Computed values

[r²SCAN+rVV10 shifted to the HSE06 gap] trigonal CdNpI6 in P-31m: long-wavelength refractive index = 2.22, high-frequency dielectric constant ε_∞ = 4.95, refractive index at 589 nm = 2.51, birefringence Δn at long wavelengths = 0.032, refractive-index anisotropy at 589 nm = 0.048, threshold energy for direct absorption of 1 per micrometer = 2.03 eV